Simulation summary

According to r2SCAN, triclinic SrCu$_2$Sn$_2$Bi$_4$ (P1) has a volume of 30.0 Å³/atom.